Calculated properties

| compound | symmetry | case | theory | remark | result |
|---|---|---|---|---|---|
| InGaZnO4 in the amorphous state | - | O atom (bonded to 3 In; 3.21 Å from the defect) at interstitial H (charge -1; as H on metal; nearest metals Zn at 1.6 Å, Ga at 1.8 Å, Ga at 2.7 Å, In at 3.1 Å and Ga at 3.3 Å) | HSE06 on r2SCAN geometries | such values missed their lab check; a learned potential made the glass; usually not the lowest form at this charge | quadrupole coupling C_Q of ¹⁷O 5.96 MHz |
| one Al atom on free-standing graphene with a divacancy whose 4 rim atoms are replaced by O | - | where it lands | r2SCAN+rVV10 | the spin state depends on the k-mesh | Hirshfeld moment of Al 0.00 μB; net spin moment 0 μB |
| Ca3Ir4Ge4 | I-43m | r2SCAN structure | PBEsol + Boltzmann transport with a constant relaxation time | the same calculation in r2SCAN missed its lab check on Hall coefficients for a constant mean free path | ordinary weak-field Hall coefficient at 295 K (negative if electron-like) -20.4 ×10⁻¹⁰ m³/C |
| rhombohedral CaSi2 | No. 166 | randomly distributed substitutional Ca on Si sites, 6.1 defects per 100 lattice sites, i.e. 9% of the Si sublattice | PBEsol | the lattice partly rebuilt itself on relaxing; a cell changed shape, which a film might not allow | shortest distance from Ca to the nearest Ca 2.95 Å; shortest distance from Ca to the nearest Si 2.67 Å; shortest distance from Si to the nearest Si 2.31 Å |
| cubic BP | No. 216 | extrinsic stacking fault (ESF) on (111) | HSE06 on r2SCAN geometries | not checked against measurements | fault energy 47.5 mJ/m² |
| HfO2/SiO2 on Si(001) (model 2) | - | Hf atom (bonded to 6 O at 1.96 to 2.19 Å; 1.2 Å into the amorphous HfO2 from the SiO2/HfO2 interface nearest the channel's lower face) in a stack | r2SCAN ΔSCF on HSE06 geometries | atoms' shifts narrowly missed their lab check; one small model of the interface; a final state kept from drawing electrons into an empty level; the frozen core made Hf's shifts 21% too large in test molecules | core-level Hf 4f binding-energy shift (relative to the mean line inside the amorphous HfO2) -0.20 eV |
| aminated monoclinic HfO2(001), with 3.8 bridging NH2 and 3.8 bridging OH per nm² | - | etch step *Hf + *OH + HF(g) + HF(g) → *Hf-F + HF(g) + H2O(g) (HF turning OH into H2O, with a second HF as the proton's relay), 1.06 nm² cell | HSE06-D3(BJ)//r2SCAN+rVV10 | not checked against measurements; other bonds change too; the surface is metastable, as it has a lower form | reaction energy (from the separated reactants to the separated products) -0.25 eV; reaction energy (from the separated reactants to the adsorbed products, before desorption) -2.10 eV; desorption energy of both gaseous products 1.84 eV |
| isolated system of one neutral copper atom and one neutral lutetium atom | - | spin treatment: unrestricted, state: lowest found | scalar-relativistic LDA | unlike r2SCAN's | net number of unpaired spins (0.35 Å apart) 0.00; net number of unpaired spins (1.8 Å apart) 0.00 |
| cubic RhAl | No. 221 | freestanding 1.84-nm-diameter nanowire oriented along the [100] direction, 60-atom Al30Rh30 repeat unit, axial transport at 300 K | r²SCAN | not checked against measurements | ballistic conductance 14.7 G₀; ballistic conductance per cross-sectional area 0.429 ×10¹⁵ S/m²; ratio to the bulk's ballistic conductance per area 0.916; ratio to the bulk's conductivity (at the same constant relaxation time) 0.855 |
| gas-phase dissociative electron attachment e⁻ + Hf(MeCp)2(OMe) → Hf(MeCp)(OMe) + MeCp⁻ | - | - | PBE0-D3(BJ)//ωB97X-D3(BJ) | not checked against measurements | thermochemical threshold energy at 0 K 2.81 eV |
| the gas-phase dissociative electron attachment e⁻ + NHEt → C2H5⁻ + NH | - | parent molecule: ethylaminyl radical | r2SCAN-D4//ωB97X-D3(BJ) | not checked against measurements | thermochemical threshold energy at 0 K 3.66 eV |
| reaction NH* + O* → OH* + N* on Si-terminated MnP-type RhSi(011) (axes b < a < c) | - | - | harmonic transition-state theory on optB88-vdW//rev-vdW-DF2 | the same calculation in rev-vdW-DF2 missed its lab check on barriers; a lower minimum lies just before the saddle | log10 of the forward rate constant in s⁻¹ (200 °C, per site at unit coverages) 13.0; log10 of the forward rate constant in s⁻¹ (300 °C, per site at unit coverages) 13.1; log10 of the forward rate constant in s⁻¹ (400 °C, per site at unit coverages) 13.1 |
| amorphous Si3N4 film surface (4.3 NH2/nm² and 4.3 NH/nm²) against amorphous SiO2 film surface (4.1 OH/nm²) | - | initial uptake of tricarbonyl(1,3-cyclohexadiene)ruthenium with no inhibitor, gas-phase precursor at a pressure of 10 Pa | transition-state theory on r2SCAN+rVV10 (no better than guessing on published processes) | this method missed its lab check on sticking probabilities; first steps on ideal surfaces, not a film's selectivity; one patch of a glass that a learned potential made; the limits are for a further step that takes 1 s or no time; the slab has a lower form; this approach missed its lab check on selectivity; uptake on SiO2 may be too low | lower limit of log10 of the uptake rate on Si3N4 over that on SiO2 (150 °C) -10.9; lower limit of log10 of the uptake rate on Si3N4 over that on SiO2 (250 °C) -8.7; lower limit of log10 of the uptake rate on Si3N4 over that on SiO2 (350 °C) -7.1; upper limit of log10 of the uptake rate on Si3N4 over that on SiO2 (150 °C) -3.1; upper limit of log10 of the uptake rate on Si3N4 over that on SiO2 (250 °C) 0.0; upper limit of log10 of the uptake rate on Si3N4 over that on SiO2 (350 °C) 0.0 |
| aqueous oxidation of the Si-Si bond of SiH2(OH)-SiH2CH3 (a cluster model of carbon-doped silicon) by HO2⁻ | - | 3 additional explicit water molecules, 1 M etchant, stepwise oxidation | ωB97M-V/SMD//B3LYP-D4 | this method missed its lab check | Gibbs energy of the reactant complex relative to the separated reactants (25 °C) -7.7 kJ/mol; Gibbs energy of the first transition state relative to the separated reactants (Si-O forms, 25 °C) 21.4 kJ/mol; Gibbs energy of the intermediate relative to the separated reactants (adduct, 25 °C) 1.8 kJ/mol; Gibbs energy of the second transition state relative to the separated reactants (Si-O forms, Si-Si breaks, O-O breaks and H transfer, 25 °C) 28.0 kJ/mol; Gibbs energy of the product complex relative to the separated reactants (25 °C) -560.2 kJ/mol |
| Ti(NMe2)4 adsorbed on Ru(0001), with a full layer of H in fcc hollows | - | coverage 0.99 × 10¹⁴ cm⁻², molecular state | r2SCAN+rVV10 | not checked against measurements; at best metastable, as a reacted form is lower in r2SCAN+rVV10 | adsorption energy (negative if bound) -0.96 eV |
| perovskite-phase SrZrO3 | - | monodomain P-1 phase under 0% (110) epitaxial strain, pseudocubic axes chosen so that a ≤ b, 0 K, lattice vectors fixed | PBEsol | not checked against measurements | permittivity between fields of ±1 MV/cm (normal to the film) 38.0; polarization induced by 1 MV/cm (normal to the film) 3.28 μC/cm²; energy density stored at 1 MV/cm (normal to the film) 1.63 J/cm³ |